Simulation summary

Task: estimate the HSE06 ΔSCF on r²SCAN+rVV10 geometries result for a Si atom (bonded to 2 N and 2 C) of intact adsorbed SiMe2(NMe2)2 on clean monoclinic ZrO$_2$(-111) surface (surface coverage 0.75 nm⁻²) (remark: not checked against measurements).
Answer: Si 2p3/2 binding energy shift with respect to Si bound to 2 N and 2 C in gas-phase bis(dimethylamino)dimethylsilane 0.85 eV